## cubic Mo3Si (Pm-3n, no. 223), solute Mn atoms, chemical potentials bounded by the elemental phases or spontaneous vacancy formation, competing compounds not considered
r2SCAN meta-GGA results
remark: this method missed its lab check; this route is in doubt
Mo-rich equilibrium activation enthalpy of diffusion via V_Mo, with its most stable site as the zero of energy: 5.28 eV
equilibrium activation energy Q for diffusion via Mo vacancies in the Si-rich limit, measured from its lowest-energy site: 4.33 eV

## hexagonal MoC (P-6m2, no. 187), solute Ir atoms, chemical potentials bounded by the elemental phases or spontaneous vacancy formation, competing compounds not considered
r2SCAN meta-GGA results
remark: this method missed its lab check
Mo-rich equilibrium activation enthalpy of diffusion via V_Mo, with its most stable site as the zero of energy: 8.97 eV
equilibrium activation energy Q for diffusion via Mo vacancies in the C-rich limit, measured from its lowest-energy site: 8.54 eV

## Mo2C (Pbcn), dissolved Bi, rich limits set by the pure elements or spontaneous vacancies, ignoring other compounds
optB86b-vdW on r²SCAN geometries results
remark: the same calculation in r2SCAN missed its lab check; this route is in doubt
Mo-rich equilibrium activation enthalpy of diffusion via V_Mo, with its most stable site as the zero of energy: 4.76 eV
equilibrium activation energy Q for diffusion via Mo vacancies in the C-rich limit, measured from its lowest-energy site: 4.48 eV